First-principles data

zinc-blende AlP [F-43m], interstitial B; r2SCAN with HSE06 band edges (remark: a lower state may be missing); highest thermodynamically stable charge state 3 e; lowest stable net charge -1 e
cubic Sc2O3 [Ia-3], Ti on Sc's site, on the 8a site with 6 O neighbours at a mean 2.12 Å; HSE06 hybrid DFT (remark: this method missed its lab check); highest thermodynamically stable charge state 1 e; lowest stable net charge -1 e
GaN, chlorine in an interstitial position; DD-RSH-CAM (remark: a lower state may be missing; this method missed its lab check); highest thermodynamically stable charge state 1 e; lowest stable net charge -1 e
tellurantimony (Sb$_2$Te$_3$), vanadium dopant on an antimony site; HSE06 hybrid DFT (remark: a further charge may be stable; this method missed its lab check); highest thermodynamically stable charge state 0.00 e; lowest stable net charge -1 e
GaSb, tantalum in an interstitial position; r2SCAN+rVV10 with HSE06 band edges (remark: a lower state may be missing); highest thermodynamically stable charge state 2 e; lowest stable net charge 0.00 e
3R-MoS2 [R3m], Ta on Mo's site; DD-RSH-CAM (remark: this method missed its lab check); highest thermodynamically stable charge state 0.00 e; lowest stable net charge -1 e
paratellurite (TeO$_2$), zinc dopant on a tellurium site; DD-RSH-CAM (remark: a further charge may be stable); highest thermodynamically stable charge state 0.00 e; lowest stable net charge -2 e
CuAu-ordered Ga$_{0.5}$Al$_{0.5}$As [P$\bar{4}$m2, no. 115], hafnium dopant on an aluminum site, an ordered alloy; DD-RSH-CAM (remark: this method missed its lab check); highest thermodynamically stable charge state 1 e; lowest stable net charge 0.00 e
ordered Ge$_{0.25}$Si$_{0.75}$ [P$\bar{4}$m2, no. 115], chromium dopant on a silicon site, an ordered alloy, on the 2g site with 2 Si + 2 Ge neighbours at a mean 2.38 Å; r2SCAN with HSE06 band edges (remark: a further charge may be stable; a charge may not be stable; this method missed its lab check); highest thermodynamically stable charge state 0.00 e; lowest stable net charge -1 e
BN [F$\bar{4}$3m, no. 216], yttrium dopant on a boron site; r2SCAN with HSE06 band edges; highest thermodynamically stable charge state 1 e; lowest stable net charge 0.00 e
HfZrO4 [P21], Y on Zr's site, an ordered alloy; DD-RSH-CAM (remark: this method missed its lab check); highest thermodynamically stable charge state 1 e; lowest stable net charge -1 e
ordered Ga$_{0.125}$Al$_{0.875}$N [Cm, no. 8], cobalt dopant on a gallium site, an ordered alloy; r2SCAN with HSE06 band edges (remark: this method missed its lab check); highest thermodynamically stable charge state 2 e; lowest stable net charge -1 e
ordered In$_{0.125}$Al$_{0.875}$N [Cm, no. 8], gadolinium dopant on an indium site, an ordered alloy; r2SCAN with HSE06 band edges; highest thermodynamically stable charge state 1 e; lowest stable net charge 0.00 e
cubic perovskite SrTiO$_3$, fluorine in an interstitial position; DD-RSH-CAM (remark: a lower state may be missing; this method missed its lab check); highest thermodynamically stable charge state 1 e; lowest stable net charge -1 e
γ-InSe [R3m], interstitial Al; HSE06 hybrid DFT (remark: a lower state may be missing; a further charge may be stable; a charge may not be stable; the guest may have taken a host atom's site; this method missed its lab check); highest thermodynamically stable charge state 1 e
YAl$_3$N$_4$ [Cm, no. 8], arsenic dopant on a nitrogen site, an ordered alloy, on the 2a site with 4 Al neighbours at a mean 2.02 Å; DD-RSH-CAM (remark: a lower state may be missing; a further charge may be stable; the carriers may be the host's own; a charge may not be stable); highest thermodynamically stable charge state 4 e